Calculated properties

Crystal, Space group, Functional, Number of electrons in occupied 5p states per Ba atom, "Barium 5p band centre (filled states only, Fermi level at zero) [eV]", Number of electrons in occupied 5d states per Ir atom, "Iridium 5d band centre (filled states only, Fermi level at zero) [eV]", Number of electrons in occupied 5d states per Pt atom, "Platinum 5d band centre (filled states only, Fermi level at zero) [eV]"
Ba6IrPt, R-3, DFT (r2SCAN), 6.0, -14.21, 8.9, -1.85, 9.5, -2.86